Cd2OSe in P3m1, at 1 GPa
functional: N12
calculated band gap E_g: 0.0 eV

Cs₃FH₂ in Immm, (001) biaxial strain, ε = +1.5%
functional: HSE06 hybrid DFT
calculated lowest direct bandgap: 3.800 eV

F₂INa in P6₃/mmc
functional: TPSS
calculated lowest direct bandgap: 0.887 eV

Sc₂Se₂Te in Immm
functional: HSE06 hybrid DFT
calculated band gap E_g: 1.5 eV

Al₅PtTaTi in Pmm2
functional: DFT (PBEsol)
mean atomic volume: 15 Å³/atom

AuGa₂InLa in Imm2
functional: BLYP
formation energy per atom: -0.5 eV atom⁻¹

B₂C₂Sr in I4/mcm
functional: HSE06 hybrid DFT
calculated band gap E_g: 0.9 eV

O₈SSeTe₂ in Cm
functional: r2SCAN meta-GGA
maximum first-shell bond length around selenium: 1.721 Å

Al₄CoIr₂ in R3̄m
functional: optPBE-vdW
mean atomic volume: 15 Å³/atom

BaNi3Li2 in P6/mmm
functional: TM
electronic density of states near the Fermi level (within about 0.2 eV): 0.459 states/eV per atom

CuHfIr₂ in I4/mmm
functional: PET-OMat-S (machine-learned potential)
formation energy per atom: -0.5 eV atom⁻¹

GeSi₄Sn₃ in Pmm2, +1.6% biaxial strain parallel to (010), zero out-of-plane strain
functional: rVV10
electronic density of states near the Fermi level (within about 0.2 eV): 0.066 states/eV per atom
E_strain: 5.569 meV/atom
mean biaxial stress (tension positive): 2.006 GPa

Ag₂Al₂S₃Te in C2
functional: DFT-LDA
formation energy per atom: -0.7 eV atom⁻¹

Ge₅SiSn₄ in Imm2, -3% biaxial strain parallel to (010), zero out-of-plane strain
functional: DFT (PBEsol)
electronic density of states near the Fermi level (within about 0.2 eV): 0.090 states/eV per atom
E_strain: 20.81 meV/atom
mean biaxial stress (tension positive): -4.380 GPa

Mg₅STe₄ in I4̄m2
functional: PET-OMAD-S (machine-learned potential)
C44: 16.76 GPa
Poisson's ratio (Voigt–Reuss–Hill average): 0.353
polycrystalline longitudinal sound velocity: 3.894 km s⁻¹
transverse elastic wave velocity in the polycrystal: 1.855 km s⁻¹
θ_D from the mean sound velocity: 198.1 K

AlAs₃Ga₄Sb₂ in R3m, (101̄0) biaxial strain, ε = +1.2%
functional: r2SCAN meta-GGA
remark: without LO-TO splitting
highest phonon wavenumber at q = 0 (without LO–TO splitting): 355 1/cm

CaI2 in R-3m
functional: vdW-DF3-opt1
mean atomic volume: 39 Å³/atom

Cl₅Cs₂Ga in I4mm
functional: HSE06 hybrid DFT
calculated band gap E_g: 4.9 eV

Al₂GaLu₂N₅ in R3̄m
functional: optB88-vdW
formation energy per atom: -1.3 eV atom⁻¹

CdCu₂GeS₃Se in Cm
functional: DFT (PBEsol)
mean atomic volume: 20 Å³/atom

AlCZr₃ in Pm3̄m, cell parameters taken from Ti₃AlC
functional: r2SCAN meta-GGA
average nearest-neighbor distance: 2.258 Å
average Zr-site bond length (2 nearest neighbors): 2.085 Å

Al₃La₂Pt in R3̄m, under 0.5 GPa
functional: r2SCAN meta-GGA
remark: without LO-TO splitting
highest phonon wavenumber at q = 0 (without LO–TO splitting): 311 1/cm

Bi2GeO5 in Cmc21, +0.75% biaxial strain in the (100) plane
functional: PET-OMAD-S (machine-learned potential)
E_strain: 0.517 meV/atom
mean biaxial stress (tension positive): 0.758 GPa

AlLiS₂ in R3̄m
functional: TPSSh
calculated lowest direct bandgap: 3.977 eV